Co5Pd3 (#38) by r²SCAN -> DOS near E_F (about ±0.4 eV) 0.771 states/eV per atom, spin polarisation in the vicinity of the Fermi level -67.35 %, maximum local spin moment 2.097 μB, alloy formation energy referenced to the P63/mmc phases of cobalt and palladium 11.57 meV atom⁻¹
RuNi8 (#139), neutral Ru on the Ni site (RuNi) (next to 11 Ni and 1 Ru), periodic cell with 27 atoms by r²SCAN -> DOS near E_F (about ±0.4 eV) 0.986 states/eV per atom, spin polarisation in the vicinity of the Fermi level -46.48 %, maximum local spin moment 1.579 μB
technetium(III) bromide (#59), W on the Tc site (WTc), W doping level: 25% by rVV10 -> DOS near E_F (about ±0.4 eV) 0.814 states/eV per atom
MgAgCu (#129) by HSE -> DOS near E_F (about ±0.4 eV) 0.241 states/eV per atom
HfIrSn (#62) by MS-PBEl -> DOS near E_F (about ±0.4 eV) 0.456 states/eV per atom
Cu8In3Sn (#156), neutral In monovacancy (VIn) (next to 12 Cu and 4 In), periodic cell with 36 atoms by LDA -> DOS near E_F (about ±0.4 eV) 0.292 states/eV per atom
Hf3TiAl8 (R3m) by HISS -> DOS near E_F (about ±0.4 eV) 0.228 states/eV per atom
Y2Pt3Al (#194), Ge on the Al site (GeAl), Ge doping level: 16.7% by GGA-PBEsol -> DOS near E_F (about ±0.4 eV) 0.478 states/eV per atom